Crystal  Theory  Remark  Thermochemical reaction threshold ΔE(0 K) [eV]
gas-phase dissociative electron attachment e⁻ + VO(OMe)3 → V(OMe)3 + O⁻  ωB97M-V//ωB97X-D3(BJ)  not checked against measurements  4.34
gas-phase dissociative electron attachment e⁻ + Ta(O)H(OiPr)2 → Ta(O)H(OiPr) + OiPr⁻  ωB97M-V//ωB97X-D3(BJ)  not checked against measurements  3.70